DFT results

| Compound | Space group | Case | Theory | Remark | Result |
|---|---|---|---|---|---|
| low-density SiO$_{2}$ glass | - | one Kr atom, at one cell's lowest site, centred 3.53 Å from the nearest atom of the undisturbed glass, closest contact Kr to O 3.54 Å | r2SCAN on r2SCAN+rVV10 geometries | not checked against measurements; the glass is a bond-switching model | solution energy (from the free gas, negative if bound) -0.09 eV |
| La_i in amorphous SiO$_{2}$ | - | charge +1, Fermi level at mid-gap, mean over cells' lowest sites | HSE06 on r2SCAN geometries | not checked against measurements; a learned potential made the glass | solution energy (against a free La atom) -5.50 eV |
| an extra Rh atom in amorphous Ti38B25N37 | - | relaxed from the largest voids, mean over sites | r2SCAN | not checked against measurements; a learned potential made the glass | solution energy (against bulk Rh) 0.13 eV |
| Zn_i in amorphous LaAlO$_{3}$ | - | charge 0, mean over cells' lowest sites | DD-PBE0 on r2SCAN geometries | not checked against measurements; a learned potential made the glass | solution energy (against a free Zn atom) 0.61 eV |
| Ru_i in amorphous LaAlO$_{3}$ | - | charge +1, Fermi level at mid-gap, mean over cells' lowest sites | r2SCAN+rVV10 on r2SCAN geometries | not checked against measurements; a learned potential made the glass | solution energy (against bulk Ru) 2.68 eV; solution energy (against a free Ru atom) -3.99 eV |
| cubic RuAl | Pm$\bar{3}$m | interstitial argon atom, most stable site, Ar next to 4 Al and 4 Ru, Ar taken from Ar gas | RPBE on rescaled r2SCAN geometries | not checked against measurements; the small cell strains the interstitial, raising its energy | solution energy (without zero-point energy) 11.61 eV; solution energy (with zero-point energy from r2SCAN) 11.67 eV |
| tetragonal TiTaN$_{2}$ | I4$_{1}$/amd | ruthenium dopant on a titanium site, an ordered alloy | PBEsol on r2SCAN geometries | not checked against measurements | solution energy (against bulk Ru and bulk Ti) 5.18 eV |
| cubic Al$_{3}$Sc | Pm$\bar{3}$m | silicon dopant on a scandium site | RPBE on r2SCAN geometries | not checked against measurements | solution energy (against bulk Si and bulk Sc) 3.04 eV |
| hexagonal Ru | P6$_{3}$/mmc | P bound to a monovacancy, P next to 12 Ru, including the vacancy's formation, P taken from PH3 with release of H2 | r2SCAN+rVV10 on rescaled r2SCAN geometries | not checked against measurements | solution energy (without zero-point energy) 0.17 eV; solution energy (with zero-point energy from r2SCAN) -0.05 eV |
| an extra Au atom in amorphous Ta2N | - | relaxed from the largest voids, mean over sites | RPBE on r2SCAN geometries | not checked against measurements; a learned potential made the glass; the glass settled further at some sites | solution energy (against bulk Au) 0.26 eV |
| Mo_i in amorphous Ta$_{50}$N$_{32}$O$_{18}$ | - | relaxed from the largest voids, mean over sites | RPBE on r2SCAN geometries | not checked against measurements; a learned potential made the glass; the glass settled further at some sites | solution energy (against bulk Mo) 1.35 eV |
| amorphous phase of Al$_{2}$SiO$_{5}$ | - | one Ar atom, at one cell's lowest site, centred 2.48 Å from the nearest atom of the undisturbed glass, closest contact Ar to O 2.80 Å | PBE0-D3(BJ) on r2SCAN+rVV10 geometries | not checked against measurements; a learned potential made the glass; bonds of the glass change; counted from a lower form of the glass | solution energy (from the free gas, negative if bound) 0.68 eV |
| hexagonal Ti$_{2}$AlC | P6$_{3}$/mmc | interstitial oxygen atom, most stable site, O next to 3 Al and 2 Ti, O taken from H2O with release of H2 | r2SCAN | not checked against measurements | solution energy (without zero-point energy) -1.55 eV; solution energy (with zero-point energy) -1.78 eV |
| tetragonal CuAl$_{2}$ | I4/mcm | interstitial fluorine atom, most stable site, F next to 2 Al, F taken from F2 gas | r2SCAN+rVV10 on rescaled r2SCAN geometries | not checked against measurements | solution energy (without zero-point energy) -3.22 eV; solution energy (with zero-point energy from r2SCAN) -3.19 eV |
| TiAl3 | I4/mmm | Ga on Ti's site, rich limits set by the pure elements or spontaneous vacancies, ignoring other compounds | r2SCAN | not checked against measurements | solution energy (Ti-rich, Ga from bulk Ga) 2.68 eV; solution energy (Al-rich, Ga from bulk Ga) 0.93 eV |
| cubic RuTi | Pm$\bar{3}$m | molybdenum dopant on a titanium site | optB86b-vdW on r2SCAN geometries | not checked against measurements | solution energy (against bulk Mo and bulk Ti) 1.99 eV |
| an extra Sr atom in hydrogenated amorphous silicon nitride (SiN:H) with 20% H | - | charge +2, Fermi level at mid-gap, mean over cells' lowest sites | r2SCAN+rVV10 on r2SCAN geometries | not checked against measurements; the glass is a bond-switching model; the guest binds to a flaw of the glass in some cells | solution energy (against bulk Sr) -1.96 eV; solution energy (against a free Sr atom) -3.94 eV |
| TaN | P-6m2 | O trapped at a vacancy of N, O next to 6 Ta and 8 N, including the vacancy's formation, O taken from O2 gas, removed N referred to the pure element | r2SCAN | not checked against measurements | solution energy (without zero-point energy) -0.70 eV; solution energy (with zero-point energy) -0.67 eV |
| fluorosilicate glass (SiOF) with 7% F (modelled as Si36F8O68) | - | one triplet O2 molecule, at one cell's lowest site, centred 3 Å from the nearest atom of the undisturbed glass, closest contact O to O 3.08 Å | PBE0-D3(BJ) on r2SCAN+rVV10 geometries | not checked against measurements; the glass is a bond-switching model; the search can miss sites where the gas takes an electron or reacts | solution energy (from the free gas, negative if bound) -0.19 eV |
| cubic Ta | Im$\bar{3}$m | interstitial chlorine atom, most stable site, Cl next to 6 Ta, Cl taken from Cl2 gas | r2SCAN | not checked against measurements | solution energy (without zero-point energy) 1.45 eV; solution energy (with zero-point energy) 1.51 eV |
| TaC | Fm-3m | Ag on C's site | r2SCAN | not checked against measurements | solution energy (against bulk Ag and diamond) 6.14 eV |
| cubic RhAl | Pm$\bar{3}$m | interstitial chlorine atom, most stable site, Cl next to 2 Al and 4 Rh, Cl taken from Cl2 gas | r2SCAN+rVV10 on rescaled r2SCAN geometries | not checked against measurements; the small cell strains the interstitial, raising its energy | solution energy (without zero-point energy) 7.16 eV; solution energy (with zero-point energy from r2SCAN) 7.21 eV |
| Mo2C | Pbcn | Cu on Mo's site, rich limits set by the pure elements or spontaneous vacancies, ignoring other compounds | r2SCAN | not checked against measurements | solution energy (Mo-rich, Cu from bulk Cu) 1.65 eV; solution energy (C-rich, Cu from bulk Cu) 1.39 eV |
| Si$_{27}$C$_{18}$O$_{45}$H$_{54}$ model of porous organosilicate glass (SiCOH) with two methyls for every three silicon atoms | - | one H2 molecule, at one cell's lowest site, centred 2.8 Å from the nearest atom of the undisturbed glass, closest contact H to H 2.78 Å | r2SCAN on r2SCAN+rVV10 geometries | not checked against measurements; the glass is a bond-switching model | solution energy (from the free gas, negative if bound) -0.02 eV |
| non-crystalline SiC hydrogenated to 42 at.% H (cell formula Si$_{40}$C$_{44}$H$_{60}$) | - | one HF molecule, at one cell's lowest site, centred 2.49 Å from the nearest atom of the undisturbed glass, closest contact H to H 1.59 Å | PBE0-D3(BJ) on r2SCAN+rVV10 geometries | not checked against measurements; the glass is a bond-switching model | solution energy (from the free gas, negative if bound) -0.37 eV |
| amorphous SiBCN with 8% H (modelled as Si28B24N54C8H10) | - | one HF molecule, at one cell's lowest site, centred 2.08 Å from the nearest atom of the undisturbed glass, closest contact H to N 1.63 Å | PBE0-D3(BJ) on r2SCAN+rVV10 geometries | not checked against measurements; the glass is a bond-switching model; for the intact gas, which may also react with the glass | solution energy (from the free gas, negative if bound) -0.62 eV |
| hexagonal WC | P$\bar{6}$m2 | V_W–H complex, H next to 1 C, including the vacancy's formation, H taken from H2 gas, removed W referred to the pure element | r2SCAN+rVV10 on rescaled r2SCAN geometries | not checked against measurements | solution energy (without zero-point energy) 6.30 eV; solution energy (with zero-point energy from r2SCAN) 6.42 eV |
| trigonal Ta$_{2}$C | P$\bar{3}$m1 | silicon dopant on a tantalum site | PBEsol on r2SCAN geometries | not checked against measurements | solution energy (against bulk Si and bulk Ta) 2.77 eV |
| hexagonal Zr | P6$_{3}$/mmc | interstitial silver atom | optB86b-vdW on r2SCAN geometries | not checked against measurements | solution energy (against bulk Ag) 2.39 eV |
| cubic NiAl | Pm$\bar{3}$m | V_Al–O complex, O next to 4 Al and 1 Ni, one Ni atom moved from its own site to a site of Al, including the vacancy's formation, O taken from O2 gas, removed Al referred to the pure element | RPBE on rescaled r2SCAN geometries | not checked against measurements | solution energy (without zero-point energy) 0.47 eV; solution energy (with zero-point energy from r2SCAN) 0.48 eV |
| hexagonal MoP | P$\bar{6}$m2 | copper dopant on a phosphorus site | optB86b-vdW on r2SCAN geometries | not checked against measurements | solution energy (against bulk Cu and bulk P) 2.53 eV |
| orthorhombic TiSi$_{2}$ | Fddd | iron dopant on a silicon site, rich limits set by the pure elements or spontaneous vacancies, ignoring other compounds | r2SCAN | not checked against measurements | solution energy (Ti-rich, Fe from bulk Fe) 0.69 eV; solution energy (Si-rich, Fe from bulk Fe) 1.49 eV |